Computed values

crystal, symmetry, method, result
Na2LiTaSe4, P-42m, r²SCAN+rVV10, mean Bader basin volume (Na) 11.2 Å³; mean Bader basin volume (Li) 3.9 Å³; mean Bader basin volume (Ta) 16.3 Å³; mean Bader basin volume (Se) 47.4 Å³
tetragonal LaBi2Cu2O4Te2, I4/mmm, r²SCAN+rVV10, calculated band gap with spin-orbit coupling 0.00 eV
tetragonal CaNiBi2, P4/nmm, r²SCAN+rVV10, "electrons per atom (filled shells, Ni 3d) 9.0; band centre from the Fermi level (filled shells, Ni 3d) -1.65 eV; electrons per atom (filled shells, Bi 6s) 1.8; band centre from the Fermi level (filled shells, Bi 6s) -11.09 eV; electrons per atom (filled shells, Bi 6p) 3.8; band centre from the Fermi level (filled shells, Bi 6p) -2.79 eV"
hexagonal Mg6IrIn2, P-62m, r²SCAN, calculated band gap 0.0 eV
cubic BaPbO3, Pm-3m, r²SCAN, colour CIELAB (L*) 46; colour CIELAB (a*) 0.00; colour CIELAB (b*) 0.00; colour CIELAB (C*) 0.00
triclinic C8H15ClN4O3, P-1, HSE06, calculated band gap 3.3 eV
monoclinic Ba2Ir2In3Sn, Cm, r²SCAN, mean Bader charge (Ba) 1.23 e; mean Bader charge (Ir) -1.44 e; mean Bader charge (In) 0.12 e; mean Bader charge (Sn) 0.06 e
C15H14O7, P21, r²SCAN+rVV10, "electrons per atom (filled shells, C 2p) 2.6; band centre from the valence band top (filled shells, C 2p) -4.25 eV; electrons per atom (filled shells, H 1s) 0.7; band centre from the valence band top (filled shells, H 1s) -4.59 eV; electrons per atom (filled shells, O 2p) 4.4; band centre from the valence band top (filled shells, O 2p) -3.25 eV"
tetragonal Ca5CuZn4, P4/mmm, r²SCAN, interband ε2 (3 eV) 6.4; interband ε2 (5 eV) 3.9
cubic Ni2GaO4, Fd-3m, r²SCAN+U, interband ε2 (0.5 eV) 21; interband ε2 (0.75 eV) 9.8; interband ε2 (1 eV) 4.5; interband ε2 (1.25 eV) 1.1; interband ε2 (1.5 eV) 5.8; interband ε2 (2 eV) 0.68
tetragonal LaCu2GaAl, P4/nmm, r²SCAN, quadrupole coupling size (Ga) 20.3 MHz; highest NQR line (Ga) 10.2 MHz; field gradient Vzz (Al) 0.32 ×10²¹ V/m²; field gradient's asymmetry (Al) 0.00; quadrupole coupling size (Al) 1.12 MHz; highest NQR line (Al) 0.336 MHz
SrWMnP2, I-4m2, r²SCAN, interband ε2 (3 eV) 9.6; interband ε2 (5 eV) 6.3
tetragonal La2CuZn3Ga4, P-4m2, r²SCAN, reflectance (450 nm) 54 %; reflectance (550 nm) 55 %; reflectance (633 nm) 56 %; reflectance (650 nm) 56 %
NbCrMn4, F-43m, r²SCAN, unscreened plasma energy of free electrons 1.97 eV; lowest plasmon 16.19 eV; sunlight absorbed by an opaque piece 39 %; daylight through a 10 nm film 17 %; mean interband ε2 from 800 to 2500 nm 55
orthorhombic Pr3Mn4Sn4, Immm, r²SCAN, elastic constant (C44) 35.5 GPa; elastic constant (C55) 47.9 GPa; elastic constant (C66) 62.2 GPa
monoclinic Cd2(CN2)F2, C2/m, r²SCAN, electron mass (along b) 0.59 m_e; electron mass (at 14° from the normal to the bc plane) 0.61 m_e; electron mass (at 14° from c) 0.83 m_e